First-principles data

hydroxylated tetragonal SrTiO3(001), SrO-ended, with 3.3 OH that bridge two Sr and 3.3 lattice OH per nm², surface Sr atom (bonded to 8 O; 1.6 Å below the surface's top heavy atom; one of 8 alike) by r2SCAN ΔSCF on r2SCAN+rVV10 geometries (remark: its lab check passed, but had no case like this; the real surface's full reconstruction is left out; the surface is metastable, as it has a lower form; its calibration, in a metal, may not carry over) -> strontium 3d5/2 ionisation energy referred to the vacuum level and calibrated against one measured line 136.70 eV